Calculated properties

PBE predicts that Hf2SSe3 (P1) (on the lattice of Pt2SSe3) has a density of states within about 0.2 eV of the Fermi energy of 0.097 states/eV per atom.